GGA-PBEsol predicts that elpasolite cesium silver antimony chloride has an E_form of -1.36 eV/atom.
GGA-PBEsol predicts that InGaAlN3 (indium gallium aluminum nitride) in Cm, No. 8 has an E_form of -0.68 eV/atom.
GGA-PBEsol predicts that lithium iron(III) oxide in I41/amd, No. 141 has a volume of 8.1 Å^3/atom.
GGA-PBEsol predicts that the (100) surface of ScYO3 in C2/m (11.6 Å film) has a mean distance to the closest neighbouring atom of 2.113 Å, a geometric slab thickness excluding atomic radii of 10.10 Å and a minimum distance between any two atoms of 1.981 Å.
WC gives a neutral Ti vacancy (V(Ti)) (site 2 of 2) in BST50 in R3m, No. 160 (30-atom cell) a total magnetization of the cell of 4 μ_B and a largest on-site spin moment of 0.813 μ_B.
GGA-PBE predicts that Ta4NbC5 (tantalum niobium carbide) in C2/m, No. 12 has a unit-cell parameter a of 10.51 Å, a unit-cell parameter b of 3.164 Å, a lattice parameter c of 7.758 Å, a density ρ of 12.97 g/cm3, a mean distance to the closest neighbouring atom of 2.227 Å and a β (conventional cell) of 119.5 degrees.
GGA-PBE predicts that C substituting for N in Cu4SnN4 in P-43m (25% C) has an electronic density of states near the Fermi level (within about 0.4 eV) of 0.639 states/eV per atom.
GGA-PBEsol gives a neutral Ga self-interstitial (Ga(i)) in In4GaAlN6 (indium gallium aluminum nitride) in P3m1, No. 156 (36-atom cell, from the pure elements) an energy of formation of 3.41 eV.
LDA predicts that the manganese selenite (100) surface in Pnma, No. 62 (12.0 Å film) (remark: not the ground state) has an electron affinity (EA) of 4.57 eV.
PBE0@PBE predicts that the (010) surface of SrMgF4 in Cmc21 (22.1 Å film) has a calculated band gap of 9.24 eV.
GGA-PBEsol gives the zinc-blende indium phosphide (110) surface (16.7 Å film) a surface energy σ of 0.70 J/m2. Experiment gives it a surface energy of 0.86 J/m² (single crystal, (110) face, indentation bend fracture).
r²SCAN+D3(BJ) predicts that a sheet of BiSb5Te9 in Cm, No. 8 (2 layers) has a calculated band gap of 0.67 eV.
PBE+D3(BJ) gives a sheet of Bi2BrI5 in Cm, No. 8 (1 layer) an E_form of -0.75 eV/atom.
GGA-PBEsol predicts that the beta-strontium disilicide (100) surface (8.8 Å film) (remark: doubtful) has an electronic density of states near the Fermi level (within about 0.2 eV) of 0.422 states/eV per atom.
HSE06@PBE predicts that a sheet of Bi2Sb2SeTe5 in Pm, No. 6 (1 layer) has a calculated band gap of 1.23 eV.
revTPSS predicts that the diamond cubic silicon (110) surface in Fd-3m, No. 227 (9.6 Å film, hydrogen-capped) has a calculated direct band gap of 1.030 eV. As measured, bulk Si (diamond, Fd-3m) has a smallest direct gap of 3.4 eV (approximate).
GGA-PBEsol gives Sr2ZrTiO6 in Fm-3m (remark: doubtful: it includes the strain energy of another functional's geometry) a mixing energy relative to SrTiO3 and SrZrO3 in the Pm-3m structure of 0.732 meV atom⁻¹.
LAK gives substitutional Ag on the Ca site (Ag(Ca)) in CaMgF4 (calcium magnesium fluoride) in P4/mmm, No. 123 (1 in 4) a total magnetization of the cell of 1 μ_B and a largest on-site spin moment of 0.603 μ_B.
r²SCAN gives the cubic silver oxide (111) surface (5.4 Å film) an ionization energy of 5.40 eV.
PBE+D3(BJ) predicts that a neutral Al vacancy (site 2 of 3) in InGa2Al3N6 in P3m1 (36-atom cell) (remark: doubtful: the moment doesn't fit the electron count, so bands are partly filled on this k-mesh) has a total magnetization of the cell of 2.75 μ_B and a largest on-site spin moment of 0.423 μ_B.
GGA-PBEsol gives AgVOSe in Pmm2, No. 25 an electronic density of states near the Fermi level (within about 0.4 eV) of 0.531 states/eV per atom, a degree of spin polarisation around E_F of 53.84 % and a largest on-site spin moment of 1.743 μ_B.
GGA-PBEsol gives W2NbC3 (tungsten niobium carbide) in Cm, No. 8 an E_form of -0.22 eV/atom.
GGA-PBEsol gives substitutional Ti on the Al site (Ti(Al)) (site 3 of 6) in GaAl6P7 (gallium aluminum phosphide) in Cm, No. 8 (1 in 18) a substitution energy of 1.03 eV.
LDA gives SiGe3S4Se4 in P1, No. 1 a Si–neighbour distance averaged over the 4 closest atoms of 2.168 Å.